Computed values

According to GGA-PBEsol, the band of the Si-O stretch of OH bonded to Ru and Si (mixed with the bend of CH bonded to two C and Ru; one mode per cell) at the reacting site after the step O-H* + RuCp2 → O-Ru(C5H5)* + CpH on (101) surface of α-cristobalite SiO$_{2}$ with 4.9 Q³ silanols/nm² (1.6 nm² supercell) (remark: not checked against measurements; the product may have lower forms) has an out-of-plane IR intensity per cell of 64 km/mol.